Computed values

[VOCl2(OH)2]²⁻ dissolved in water, trigonal bipyramidal, doublet by ωB97M-V/SMD//B3LYP-D4 with no outer waters -> V–Cl Wiberg BO 0.42, Wiberg index of the vanadium–oxo bond 1.83, Wiberg index for the vanadium–hydroxide bond 0.63
[VOCl2(OH)(H2O)2] (solvent: water), singlet with a distorted octahedral ligand arrangement by ωB97M-V/SMD//B3LYP-D4 with no outer waters -> V–Cl Wiberg BO 0.65, Wiberg index of the vanadium–oxo bond 2.16, Wiberg index for the vanadium–hydroxide bond 1.11, minimum vanadium–water Wiberg bond index 0.14, max Wiberg BO for V–aqua bonds 0.27
[VCl(OH)3(H2O)]⁻ anion in water, trigonal bipyramidal, triplet by ωB97M-V/SMD//B3LYP-D4 with no outer waters -> V–Cl Wiberg BO 0.43, smallest Wiberg bond order among the V–OH bonds 0.68, highest WBI among the V–OH bonds 0.69, V–OH2 Wiberg bond index 0.23